Compound & Symmetry & System & Functional & Remark & Result \\
\hline
orthorhombic SnMgO2 & Aem2 & O_i⁰ center, simulation box of 32 atoms & RS-DDH & doubtful & calculated largest gap near E_F 1.037 eV \\
triclinic CaGe2O5 & - & C_Ge center (site 3 of 3), substitution level 1/8 & DFT-HSE06 & - & calculated largest gap near E_F 4.633 eV; calculated gap between the highest occupied and lowest unoccupied levels 4.633 eV \\
Ge5Si11 & Cm & B substituting for Si (site 11 of 11), 1 in 22 & DFT-HSE06 & doubtful: the cell isn't fully relaxed & calculated largest gap near E_F 0.854 eV; calculated gap between the highest occupied and lowest unoccupied levels 0.000 eV \\
thortveitite-type Sc2Ge2O7 & C2/m & Ag substituting for Sc, 12.5% Ag & SCAN+rVV10 & - & calculated largest gap near E_F 3.296 eV; calculated gap between the highest occupied and lowest unoccupied levels 0.883 eV \\